Computed values

orthorhombic In8P7As (space group Pmmm), germanium incorporated on the indium sublattice (site 1 of 4), substitution level 1/16
functional: DFT (PBEsol)
ΔE_sub: 0.19 eV

zircon scandium orthovanadate, iridium incorporated on the scandium sublattice, substitution level 1/6
functional: DFT (r2SCAN)
ΔE_sub: 10.12 eV

rhombohedral Ru2CoCu4Al (space group R3m), lead incorporated on the aluminum sublattice, substitution level 1/4
functional: DFT (PBEsol)
ΔE_sub: 2.45 eV

orthorhombic In3GaP3As (space group Amm2), mercury incorporated on the gallium sublattice, substitution level 1/4
functional: r2SCAN+D3(BJ)-ATM
ΔE_sub: 1.76 eV

cubic V2MoFe (space group Fm-3m), manganese incorporated on the iron sublattice, substitution level 1/8
functional: SevenNet-0 (machine-learned potential)
ΔE_sub: -0.26 eV

tetragonal CdIn2O4 (cadmium indium oxide) (space group I4_1/amd), silver incorporated on the cadmium sublattice, substitution level 1/4
functional: DFT-LDA
remark: doubtful: it includes the strain energy of another functional's geometry
ΔE_sub: 3.19 eV

r-boron nitride, silicon incorporated on the nitrogen sublattice, substitution level 1/32
functional: DFT-LDA
remark: doubtful: it includes the strain energy of another functional's geometry
ΔE_sub: 9.21 eV

tetragonal La2PtCu3Al4 (space group P-4m2), cadmium incorporated on the aluminum sublattice (site 2 of 3), substitution level 1/16
functional: vdW-DF3-opt1
remark: doubtful: it includes the strain energy of another functional's geometry
ΔE_sub: 0.71 eV

Ta3RuSe8 (space group Cm), As substituting for Se (site 2 of 4), 1 in 16
functional: PET-MAD-S 1.6 (machine-learned potential)
remark: doubtful: it includes the strain energy of another functional's geometry
ΔE_sub: 1.48 eV

orthorhombic BaVO3Cl (space group Pnma), iodine incorporated on the chlorine sublattice, substitution level 1/8
functional: DFT (r2SCAN)
ΔE_sub: 1.77 eV

MgIn2Se4 (space group I-4), Te substituting for Se, 1 in 20
functional: PET-OMat-S (machine-learned potential)
ΔE_sub: 0.49 eV

orthorhombic Mo3ReS6Se2 (space group Imm2), vanadium incorporated on the molybdenum sublattice (next to 6 S), substitution level 1/6
functional: r2SCAN+D3(BJ)
ΔE_sub: -1.44 eV

monoclinic La2Au7Al3 (space group P2/m), gallium incorporated on the aluminum sublattice (next to 2 Al and 6 Au), substitution level 1/6
functional: DFT (r2SCAN)
ΔE_sub: 0.28 eV

trigonal Ag5Pb2O6 (space group P-31m), nitrogen incorporated on the oxygen sublattice, substitution level 1/12
functional: DFT (r2SCAN)
ΔE_sub: 3.09 eV

B1 lead monoselenide, tantalum incorporated on the lead sublattice, substitution level 1/16
functional: vdW-DF-cx
remark: doubtful: it includes the strain energy of another functional's geometry
ΔE_sub: 2.39 eV

rhombohedral Ti4VAl2C3 (space group R3m), nitrogen incorporated on the carbon sublattice (site 2 of 3), substitution level 1/12
functional: DFT (r2SCAN)
ΔE_sub: -2.16 eV

tetragonal Mg2HfPd9 (space group P4/mmm), indium incorporated on the magnesium sublattice, substitution level 1/4
functional: r2SCAN+SOC
ΔE_sub: -0.16 eV

Ti4W4C5 (space group R3m), Zr substituting for Ti (3-fold site), 1 in 8
functional: SCAN+rVV10
remark: doubtful: it includes the strain energy of another functional's geometry
ΔE_sub: 0.36 eV

orthorhombic Ba2MgAs2 (space group Cmc2_1), strontium incorporated on the barium sublattice (7-fold site), substitution level 1/12
functional: hybrid DFT (HSE06)
ΔE_sub: -0.02 eV

trigonal Hf3ZrS2Se6 (space group P3m1), bromine incorporated on the sulfur sublattice (site 1 of 2), substitution level 1/8
functional: MACE-MPA-0+D3(BJ) (machine-learned potential)
ΔE_sub: 0.19 eV

tetragonal AgAuGa2Se4 (space group I-4), sodium incorporated on the silver sublattice, substitution level 1/5
functional: hybrid DFT (HSE06)
remark: doubtful: it includes the strain energy of another functional's geometry
ΔE_sub: -1.45 eV

cubic K2Pt (space group Fm-3m), cesium incorporated on the potassium sublattice, substitution level 1/16
functional: PET-MAD-S 1.6 (machine-learned potential)
ΔE_sub: -0.01 eV

monoclinic TiSn2S2Se4 (space group Cm), bismuth incorporated on the selenium sublattice (site 1 of 4), substitution level 1/12
functional: r2SCAN-L
remark: doubtful: it includes the strain energy of another functional's geometry
ΔE_sub: 0.77 eV

Zr3Ti3NbN7 (space group Cm), H substituting for N (site 1 of 7), 1 in 21
functional: MACE-MPA-0 (machine-learned potential)
ΔE_sub: 2.04 eV